Computed values

According to r²SCAN+rVV10, a freestanding HfO2 membrane with (-111) faces and 6 cation layers, derived from the monoclinic P21/c polymorph (bare, doped with 2 N for O and 1 O vacancy per 44 Å² cell, dopants in the second cation layer) (remark: not checked against measurements) has a nitrogen doping energy ΔE for film + NH3 → doped film + H2O of 3.242 eV per N and a change in vacuum-level discontinuity on dopant incorporation (surface near the dopants minus remote surface) of 0.33 eV.
At the r²SCAN on r²SCAN+rVV10 geometries level, an unsupported 6-cation-layer (001) slab cleaved from ferroelectric o-Hf0.5Zr0.5O2 (Pca21) (polar axis c, Hf and Zr in alternate planes, 1×2 cell, with 2 × (OH⁻ added on the positive face and H⁺ added on the negative face), doped with 2 N for O and 1 O vacancy per 53 Å² cell, dopants in the middle layers) (remark: not checked against measurements; includes the doped film's leaving its phase) shows a nitrogen doping energy ΔE for film + NH3 → doped film + H2O of 2.626 eV per N.
According to r²SCAN+rVV10, a freestanding ZrO2 membrane with (-111) faces and 6 cation layers, derived from the monoclinic P21/c polymorph (bare, doped with 2 N for O and 1 O vacancy per 44 Å² cell, dopants in the outermost cation layer) (remark: not checked against measurements) has a nitrogen doping energy ΔE for film + NH3 → doped film + H2O of 2.718 eV per N and a change in vacuum-level discontinuity on dopant incorporation (surface near the dopants minus remote surface) of -0.90 eV.